Simulation summary

1. Ni2Si (space group Pnma), randomly placed Ni atoms on Si sites, 12.0 per 100 lattice sites, or 36% of the Si sites, begun with parallel moments: DFT-PBEsol (remark: a cell changed shape, which a film might not allow) typical distance from Si to the nearest Si 2.83 Å, typical distance from Si to the nearest Ni 2.32 Å, typical distance from Ni to the nearest Ni 2.40 Å